Q: What does r2SCAN with HSE06 band edges give for interstitial Ru in ZrO2 (P42/nmc) (in the growth that favours it most, with chemical potentials relative to the elements of 0 eV for Ru) (remark: a lower state may be missing; not checked against measurements)?
A: The E_f(q = +3, EF = E_VBM) is -4.70 eV, the E_f(q = +2, EF = E_VBM) is -2.44 eV, the E_f(q = +1, EF = E_VBM) is 1.83 eV, the E_f(q = 0, EF = E_VBM) is 6.05 eV and the formation energy with the Fermi level at midgap is 3.27 eV.

Task: estimate the r2SCAN with HSE06 band edges result for La on Si's site in 3C-SiC (F-43m) (in the growth that favours it most, with chemical potentials relative to the elements of -1.03 eV for La and -0.58 eV for Si) (remark: a lower state may be missing; not converged with the cell's size; not checked against measurements).
Answer: E_f(q = +1, EF = E_VBM) 5.96 eV

Q: What does r2SCAN with HSE06 band edges give for the point defect P_i in o-HfO2 (Pca2_1, orthorhombic) (in the growth that favours it most, with chemical potentials relative to the elements of 0 eV for P) (remark: a lower state may be missing; not checked against measurements)?
A: The E_f(q = -3, EF = E_VBM) is 18.64 eV and the formation energy with the Fermi level at midgap is 4.97 eV.

Q: What does r2SCAN with HSE06 band edges give for the point defect Ta_i in β-N4Si3 (in the growth that favours it most, with chemical potentials relative to the elements of -0.8 eV for Ta) (remark: a lower state may be missing; the defect may not keep this charge in a larger cell; not checked against measurements)?
A: The E_f(q = -2, EF = E_VBM) is 19.31 eV.

Task: estimate the DFT-HSE06 result for the point defect N_i in ordered Hf0.5Zr0.5O2 (Cmmm, orthorhombic) (with the pure elements as reservoirs) (remark: a lower state may be missing; not checked against measurements).
Answer: E_f(q = -1, EF = E_VBM) 6.84 eV and E_f(q = -3, EF = E_VBM) 13.77 eV